Calculated properties

When Ta2TiSiC4 [P3m1] (10% unlike-species pairs, P3m1 ordering) is calculated with HSEsol (remark: doubtful: it includes the strain energy of another functional's geometry), the energy relative to the P3m1 order with 40% unlike pairs is 0.662 meV/atom.
We ran AM05 on ZrMoSi2C4 [P3m1] (30% unlike-species pairs, P3m1 ordering) (remark: doubtful: it includes the strain energy of another functional's geometry) and found that its energy relative to the P3m1 order with 40% unlike pairs is -49.07 meV/atom.
When TaNb2SiC4 [P3m1] (20% unlike-species pairs, P3m1 ordering) is calculated with BEEF-vdW (remark: doubtful: it includes the strain energy of another functional's geometry), the energy relative to the P3m1 order with 40% unlike pairs is 2.052 meV/atom.
We ran HSE06 on NbMoSi2C4 [P3m1] (20% unlike-species pairs, P3m1 ordering) (remark: doubtful: it includes the strain energy of another functional's geometry) and found that its energy relative to the P3m1 order with 40% unlike pairs is -108.5 meV/atom.
When Hf2MoSiC4 [P3m1] (P3m1 order with 30% unlike pairs) is calculated with SOGGA11 (remark: doubtful: it includes the strain energy of another functional's geometry), the energy relative to the P3m1 order with 40% unlike pairs is 7.160 meV/atom.